[r2SCAN+rVV10] Ba5PbI4 (#87): average QTAIM atomic volume of Ba = 32.0 Å³, average QTAIM atomic volume of Pb = 64.3 Å³, average QTAIM atomic volume of I = 52.3 Å³
[DFT-r2SCAN] RbTlIrF6 (#163): average QTAIM atomic volume of Rb = 26.2 Å³, average QTAIM atomic volume of Tl = 31.6 Å³, average QTAIM atomic volume of Ir = 12.4 Å³, average QTAIM atomic volume of F = 14.9 Å³
[DFT-r2SCAN] MgFePt6 (#123): average QTAIM atomic volume of Mg = 4.9 Å³, average QTAIM atomic volume of Fe = 9.4 Å³, average QTAIM atomic volume of Pt = 17.5 Å³
[DFT-r2SCAN] Fe15ZnAl4 (#123): average QTAIM atomic volume of Fe = 13.3 Å³, average QTAIM atomic volume of Zn = 12.2 Å³, average QTAIM atomic volume of Al = 7.6 Å³
[r2SCAN+rVV10] Ag4Sn2Te5 (#166): average QTAIM atomic volume of Ag = 23.4 Å³, average QTAIM atomic volume of Sn = 24.6 Å³, average QTAIM atomic volume of Te = 35.5 Å³
[DFT-r2SCAN] MgVAsO6 (P-31c): average QTAIM atomic volume of Mg = 5.0 Å³, average QTAIM atomic volume of V = 6.1 Å³, average QTAIM atomic volume of As = 5.7 Å³, average QTAIM atomic volume of O = 12.4 Å³
[DFT-r2SCAN] Cu6GeMoS8 (F-43m): average QTAIM atomic volume of Cu = 13.3 Å³, average QTAIM atomic volume of Ge = 13.1 Å³, average QTAIM atomic volume of Mo = 15.2 Å³, average QTAIM atomic volume of S = 22.7 Å³
[r2SCAN+U+rVV10] Tl3Cu2PdBr8 (#164): average QTAIM atomic volume of Tl = 32.1 Å³, average QTAIM atomic volume of Cu = 14.9 Å³, average QTAIM atomic volume of Pd = 15.7 Å³, average QTAIM atomic volume of Br = 33.4 Å³
[DFT-r2SCAN] Au8Sn3 (#12): average QTAIM atomic volume of Au = 20.8 Å³, average QTAIM atomic volume of Sn = 18.7 Å³
[r2SCAN+U] Li4Co5SnO12 (C2/m): average QTAIM atomic volume of Li = 3.0 Å³, average QTAIM atomic volume of Co = 7.1 Å³, average QTAIM atomic volume of Sn = 9.6 Å³, average QTAIM atomic volume of O = 12.3 Å³
[r2SCAN+rVV10] Si3PH9 (P21/c): average QTAIM atomic volume of Si = 7.1 Å³, average QTAIM atomic volume of P = 33.6 Å³, average QTAIM atomic volume of H = 13.4 Å³
[r2SCAN+rVV10] CuAl2Se3I (#8): average QTAIM atomic volume of Cu = 15.5 Å³, average QTAIM atomic volume of Al = 6.5 Å³, average QTAIM atomic volume of Se = 34.8 Å³, average QTAIM atomic volume of I = 41.4 Å³
[r2SCAN+rVV10] K3Pu2SbTe6 (#12): average QTAIM atomic volume of K = 22.6 Å³, average QTAIM atomic volume of Pu = 23.7 Å³, average QTAIM atomic volume of Sb = 25.3 Å³, average QTAIM atomic volume of Te = 49.0 Å³
[DFT-r2SCAN] Ag12Au3In (#123): average QTAIM atomic volume of Ag = 16.9 Å³, average QTAIM atomic volume of Au = 20.0 Å³, average QTAIM atomic volume of In = 18.2 Å³
[DFT-r2SCAN] Ca6Au3Ge5 (#8): average QTAIM atomic volume of Ca = 14.6 Å³, average QTAIM atomic volume of Au = 27.8 Å³, average QTAIM atomic volume of Ge = 31.3 Å³
[r2SCAN+rVV10] RbLiThCl6 (#163): average QTAIM atomic volume of Rb = 28.9 Å³, average QTAIM atomic volume of Li = 3.7 Å³, average QTAIM atomic volume of Th = 20.2 Å³, average QTAIM atomic volume of Cl = 35.8 Å³
[DFT-r2SCAN] Sr2CuTe2F2 (#115): average QTAIM atomic volume of Sr = 17.9 Å³, average QTAIM atomic volume of Cu = 16.2 Å³, average QTAIM atomic volume of Te = 40.7 Å³, average QTAIM atomic volume of F = 14.5 Å³
[DFT-r2SCAN] Fe5Ge2 (#185): average QTAIM atomic volume of Fe = 11.5 Å³, average QTAIM atomic volume of Ge = 15.7 Å³
[DFT-r2SCAN] ReBe2 (#194): average QTAIM atomic volume of Re = 22.5 Å³, average QTAIM atomic volume of Be = 2.1 Å³
[DFT-r2SCAN] Li2LaPuO2Se2 (#99): average QTAIM atomic volume of Li = 3.5 Å³, average QTAIM atomic volume of La = 19.8 Å³, average QTAIM atomic volume of Pu = 19.9 Å³, average QTAIM atomic volume of O = 12.8 Å³, average QTAIM atomic volume of Se = 37.8 Å³
[DFT-r2SCAN] Y6Mg5Ga (#65): average QTAIM atomic volume of Y = 22.4 Å³, average QTAIM atomic volume of Mg = 29.4 Å³, average QTAIM atomic volume of Ga = 38.8 Å³
[DFT-r2SCAN] AuGaSn (#216): average QTAIM atomic volume of Au = 25.2 Å³, average QTAIM atomic volume of Ga = 18.2 Å³, average QTAIM atomic volume of Sn = 22.9 Å³
[DFT-r2SCAN] CuNiSe4 (#12): average QTAIM atomic volume of Cu = 11.9 Å³, average QTAIM atomic volume of Ni = 10.6 Å³, average QTAIM atomic volume of Se = 22.1 Å³
[r2SCAN+rVV10] Na3Y3NpSe8 (R-3m): average QTAIM atomic volume of Na = 9.6 Å³, average QTAIM atomic volume of Y = 15.1 Å³, average QTAIM atomic volume of Np = 20.0 Å³, average QTAIM atomic volume of Se = 38.4 Å³
[r2SCAN+rVV10] Cs2K5O2Br3 (#139): average QTAIM atomic volume of Cs = 40.5 Å³, average QTAIM atomic volume of K = 21.6 Å³, average QTAIM atomic volume of O = 20.1 Å³, average QTAIM atomic volume of Br = 46.5 Å³
[DFT-r2SCAN] Ca2Au3ZnSn4 (#115): average QTAIM atomic volume of Ca = 15.6 Å³, average QTAIM atomic volume of Au = 28.9 Å³, average QTAIM atomic volume of Zn = 17.6 Å³, average QTAIM atomic volume of Sn = 25.2 Å³
[DFT-r2SCAN] Sc4In5Ga2 (#10): average QTAIM atomic volume of Sc = 12.9 Å³, average QTAIM atomic volume of In = 27.6 Å³, average QTAIM atomic volume of Ga = 22.6 Å³
[DFT-r2SCAN] Zn2SiO4 (#122): average QTAIM atomic volume of Zn = 10.5 Å³, average QTAIM atomic volume of Si = 2.8 Å³, average QTAIM atomic volume of O = 13.9 Å³
[DFT-r2SCAN] KNaRhF6 (#149): average QTAIM atomic volume of K = 20.5 Å³, average QTAIM atomic volume of Na = 8.3 Å³, average QTAIM atomic volume of Rh = 10.5 Å³, average QTAIM atomic volume of F = 17.0 Å³
[DFT-r2SCAN] Zr2MoIr (#225): average QTAIM atomic volume of Zr = 13.3 Å³, average QTAIM atomic volume of Mo = 20.0 Å³, average QTAIM atomic volume of Ir = 25.0 Å³
[r2SCAN+rVV10] C16H14BaO8 (C2/c): average QTAIM atomic volume of Ba = 25.7 Å³, average QTAIM atomic volume of H = 4.9 Å³, average QTAIM atomic volume of C = 9.8 Å³, average QTAIM atomic volume of O = 17.8 Å³
[DFT-r2SCAN] SrLa3Ir8 (#160): average QTAIM atomic volume of Sr = 15.4 Å³, average QTAIM atomic volume of La = 18.8 Å³, average QTAIM atomic volume of Ir = 19.6 Å³